Crystal, Symmetry, Method, Effective mass of electrons [m_0], expt.
HoCu3Fe4O12, "Im-3, cubic", r2SCAN+U, 13.00, -
C5H4ClNO2, "P2_1/c, monoclinic", r2SCAN+rVV10, 1.70, -
Tl3F4, "R-3m, rhombohedral", DFT (r2SCAN), 2.10, -
Ba2MnSi2O7, "P-42_1m, tetragonal", r2SCAN+U, 0.51, -
Mn3Sn(PO4)4, "Pm, monoclinic", r2SCAN+U, 2.90, -
Ba3W2O9, R-3m, DFT (r2SCAN), 1.20, -
BaCo2Sn4O11, "C2/c, monoclinic", r2SCAN+U, 0.30, -
PbNiPdO4, "Imma, orthorhombic", r2SCAN+U, 0.83, -
MgCdTe2, P3m1, r2SCAN+rVV10, 0.15, -
MgV4O8, "Pm, monoclinic", r2SCAN+U, 15.00, -
LiPuSe2, "R-3m, rhombohedral", DFT (r2SCAN), 11.00, -
Ca2AuBi, "Fm-3m, cubic", r2SCAN+rVV10, 0.21, -
alpha-Si3N4, -, DFT (r2SCAN), 0.84, "Si3N4 (amorphous): electron mass 0.5 m_e (film, approximate value)"
Mn2ScS4, "P4_1, tetragonal", DFT (r2SCAN), 15.00, -
RaSrCaMoO6, "F-43m, cubic", DFT (r2SCAN), 0.95, -
Na3VCl6, "C2, monoclinic", r2SCAN+U+rVV10, 12.00, -
C12H18, "P-1, triclinic", r2SCAN+rVV10, 2.10, -
Cs4RbBr5, "Immm, orthorhombic", r2SCAN+rVV10, 0.39, -
SrMnO3, C2/m, r2SCAN+U, 3.10, -
Rb3Ce(BO3)2, P-3m1, r2SCAN+U, 0.57, -
Ca2TiReO6, "P2_1/m, monoclinic", r2SCAN+U, 3.30, -
Mg3TiO2(BO3)2, "Pmc2_1, orthorhombic", DFT (r2SCAN), 6.00, -
Li2H2Te, "Immm, orthorhombic", DFT (r2SCAN), 0.38, -
Sr2Fe3O3S2, "Pbam, orthorhombic", DFT (r2SCAN), 22.00, -
AgNiRuF6, "P-31c, trigonal", r2SCAN+U, 31.00, -
NdCrO4Cl, "C2/m, monoclinic", DFT (r2SCAN), 2.70, -
monoclinic K2TeBr6, -, r2SCAN+rVV10, 0.78, -
C5H4N2O5Sr, "P2_1/c, monoclinic", r2SCAN+rVV10, 4.60, -
CaNi2O4, "P2/c, monoclinic", r2SCAN+U, 2.30, -
LiTaS3, "C2/m, monoclinic", DFT (r2SCAN), 1.10, -
Ge19P4Br4, "P-43n, cubic", DFT (r2SCAN), 0.33, -
ZnFeGeO4, P4122, r2SCAN+U, 0.34, -